At the r2SCAN meta-GGA level, neutral interstitial hydrogen in SrAlSi₂ in P3̄m1 (relative to the pure elements, supercell of 32 atoms) shows a defect formation enthalpy ΔH_f of 0.07 eV.
According to r2SCAN meta-GGA, neutral interstitial carbon in ScPtZn in P31m (relative to the pure elements, supercell of 27 atoms) has a defect formation enthalpy ΔH_f of 1.51 eV.
At the HSE06 hybrid DFT level, a neutral lanthanum monovacancy (14-fold site) in La₃Rh₂ in R3̄ (Rh-rich limit, 30-atom supercell) (remark: doubtful: it includes the strain energy of another functional's geometry) shows a defect formation enthalpy ΔH_f of -0.57 eV.
According to r2SCAN+rVV10, a neutral tellurium-on-germanium antisite in CoGeTe in Pbca (relative to the pure elements, supercell of 24 atoms) has a defect formation enthalpy ΔH_f of 0.95 eV.
According to DFT (PBEsol), a neutral palladium monovacancy (next to 2 Al, 2 Hf and 8 Pd) in HfPd₆Al in P4/mmm (relative to the pure elements, supercell of 32 atoms) has a defect formation enthalpy ΔH_f of 2.04 eV.
At the DFT (PBEsol) level, a neutral calcium-on-indium antisite in Ca₂InBiN in P4/mmm (relative to the pure elements, supercell of 30 atoms) shows a defect formation enthalpy ΔH_f of -1.99 eV.
According to HSE06 hybrid DFT, a neutral oxygen monovacancy (site 1 of 3) in BiGaO₃ in Pmc2₁ (relative to the pure elements, supercell of 30 atoms) has a defect formation enthalpy ΔH_f of 4.33 eV.
According to DFT (PBEsol), a neutral oxygen monovacancy (site 4 of 4) in Mn₃TeO₈ in P2 (relative to the pure elements, supercell of 24 atoms) has a defect formation enthalpy ΔH_f of 2.91 eV.
According to DFT (PBEsol), a neutral scandium monovacancy (site 4 of 4) in ordered Sc₀.₈₇₅Ga₀.₁₂₅N in C2/m (relative to the pure elements, supercell of 32 atoms) (remark: doubtful) has a defect formation enthalpy ΔH_f of 9.36 eV.
According to DFT (PBEsol), a neutral selenium monovacancy (6-fold site) in Ag₃Mn₃VSe₈ in R3̄m (relative to the pure elements, supercell of 30 atoms) has a defect formation enthalpy ΔH_f of 1.48 eV.
At the DFT-LDA level, a neutral hydrogen monovacancy in NaCl-type KH (H-rich limit, 32-atom supercell) (remark: doubtful: it includes the strain energy of another functional's geometry) shows a defect formation enthalpy ΔH_f of 1.14 eV.
According to MACE-MPA-0 (machine-learned potential), neutral interstitial copper in RhTaO₄ in P2/c (relative to the pure elements, supercell of 48 atoms) has a defect formation enthalpy ΔH_f of 2.53 eV.
According to r2SCAN meta-GGA, a neutral germanium-on-tin antisite (2-fold site) in ordered Sn₀.₅Ge₀.₅S₀.₂₅Te₀.₇₅ in Pm (relative to the pure elements, supercell of 32 atoms) (remark: doubtful: it includes the strain energy of another functional's geometry) has a defect formation enthalpy ΔH_f of 0.61 eV.
According to HSE06 hybrid DFT, a neutral native strontium interstitial in Sr₅Pd₂Ag in Fmmm (relative to the pure elements, supercell of 32 atoms) (remark: doubtful: it includes the strain energy of another functional's geometry) has a defect formation enthalpy ΔH_f of 2.81 eV.
At the r2SCAN+rVV10 level, a neutral Mn-on-Al antisite in Sc2Mn3Al in R-3m (24-atom cell, from the pure elements) (remark: doubtful) shows a defect formation enthalpy ΔH_f of 0.10 eV.
According to DFT (PBEsol), a neutral selenium monovacancy in ordered Cd₀.₅Zn₀.₅S₀.₇₅Se₀.₂₅ in Amm2 (relative to the pure elements, supercell of 32 atoms) has a defect formation enthalpy ΔH_f of 2.46 eV.
At the TPSS level, a neutral platinum-on-aluminum antisite in Pt₆PdAl in P4/mmm (relative to the pure elements, supercell of 32 atoms) (remark: doubtful: it includes the strain energy of another functional's geometry) shows a defect formation enthalpy ΔH_f of 2.71 eV.
At the r2SCAN meta-GGA level, a neutral tantalum-on-molybdenum antisite in Ta₂Mo in P3̄m1 (Ta-rich limit, 36-atom supercell) shows a defect formation enthalpy ΔH_f of -0.03 eV.
At the DFT-LDA level, a neutral tungsten monovacancy in SrW₄O₁₂ in Im3̄m (relative to the pure elements, supercell of 34 atoms) (remark: doubtful: it includes the strain energy of another functional's geometry) shows a defect formation enthalpy ΔH_f of 13.82 eV.
According to HSE06 hybrid DFT, a neutral Ir vacancy in Sc3Ir2Sn in P4/mmm (24-atom cell, from the pure elements) (remark: doubtful: it includes the strain energy of another functional's geometry) has a defect formation enthalpy ΔH_f of 2.98 eV.
According to r2SCAN meta-GGA, a neutral Ag-on-Sn antisite in Ag4SnSe5 in I4/m (40-atom cell, from the pure elements) has a defect formation enthalpy ΔH_f of 1.27 eV.
According to DFT (PBEsol), a neutral ruthenium monovacancy (13-fold site) in WRu₃Si₂ in P4/mmm (relative to the pure elements, supercell of 24 atoms) (remark: doubtful) has a defect formation enthalpy ΔH_f of 2.75 eV.
According to LAK, a neutral magnesium monovacancy in MgSn₂O₃ in Pmmn (relative to the pure elements, supercell of 24 atoms) (remark: doubtful: it includes the strain energy of another functional's geometry) has a defect formation enthalpy ΔH_f of 4.94 eV.
According to DFT (PBEsol), a neutral strontium monovacancy in SrGe₂O₅ in P1̄ (relative to the pure elements, supercell of 48 atoms) has a defect formation enthalpy ΔH_f of 10.11 eV.
According to r2SCAN meta-GGA, a neutral Ge vacancy in Ti3GeN2 in P63/mmc (48-atom cell, from the pure elements) has a defect formation enthalpy ΔH_f of 1.81 eV.
According to optPBE-vdW, a neutral nickel monovacancy in Ta₂Pd₉Ni in P4/mmm (relative to the pure elements, supercell of 48 atoms) (remark: doubtful: it includes the strain energy of another functional's geometry) has a defect formation enthalpy ΔH_f of 0.41 eV.
At the DFT-LDA level, a neutral iodine monovacancy (site 2 of 2) in K₂ScTlI₆ in R3 (relative to the pure elements, supercell of 30 atoms) (remark: doubtful: it includes the strain energy of another functional's geometry) shows a defect formation enthalpy ΔH_f of 2.95 eV.
According to MACE-MPA-0 (machine-learned potential), a neutral aluminum-on-zinc antisite in Mg₆ZnAl in P6̄m2 (relative to the pure elements, supercell of 48 atoms) has a defect formation enthalpy ΔH_f of 0.16 eV.
At the PBEsol+D3(BJ) level, a neutral Hg interstitial in Cd3Hg3SeTe5 in P3m1 (36-atom cell, from the pure elements) (remark: doubtful: it includes the strain energy of another functional's geometry) shows a defect formation enthalpy ΔH_f of 0.46 eV.
At the PET-OMat-S (machine-learned potential) level, a neutral Si vacancy (site 1 of 7) in TaTi7Si7Ge in Pm (32-atom cell, from the pure elements) shows a defect formation enthalpy ΔH_f of 1.97 eV.
According to SevenNet-0 (machine-learned potential), a neutral Cd vacancy (site 1 of 2) in Mg3Cd2ZnSe6 in P3m1 (48-atom cell, from the pure elements) has a defect formation enthalpy ΔH_f of 2.50 eV.
According to r2SCAN+SOC, a neutral Te vacancy (site 6 of 7) in Cd7ZnSeTe7 in R3m (48-atom cell, from the pure elements) (remark: doubtful: it includes the strain energy of another functional's geometry) has a defect formation enthalpy ΔH_f of 2.77 eV.